{"formula": "hexagonal Ga4CoRuSc3", "sg": "P-6", "case": "(0001) plane strained biaxially by -2.4%", "xc": "MS0", "N(E) within ~0.2 eV of E_F [states/eV per atom]": 0.525}